[r2SCAN] tetragonal BiUO (P4/nmm, No. 129): formation energy from the elements = -1.93 eV/atom
[r2SCAN] trigonal LiMgAlF6 (P312, No. 149): formation energy from the elements = -3.69 eV/atom
[r2SCAN+rVV10] rhombohedral SrBNCl2 (R3m, No. 160): formation energy from the elements = -2.28 eV/atom
[r2SCAN] cubic Y2RhPt (Fm-3m, No. 225): formation energy from the elements = -1.07 eV/atom